Calculations on Ti<sub>2</sub>NbCo<sub>2</sub>Al<sub>3</sub> intermetallic (Pmm2, orthorhombic) (under uniaxial strain of -3.6% in the [100] direction) with DFT (PBE) yield a V/N of 14.5 Å3/atom.

Calculations on C<sub>3</sub>Si<sub>5</sub> (C2/c, monoclinic) with DFT (PBE) yield a V/N of 13.0 Å3/atom.